compound & space group & case & functional & remark & result \\
\hline
tetragonal Ga2PtRu & No. 123 & neutral Ru vacancy, vs. pure elements, 32 atoms/cell & mBEEF & doubtful: it includes the strain energy of another functional's geometry & formation energy 1.01 eV \\
hexagonal Al3NiY3Ge2 (10-10) & No. 189 & 11.9 Å thick film & HSE & - & work function φ 3.05 eV \\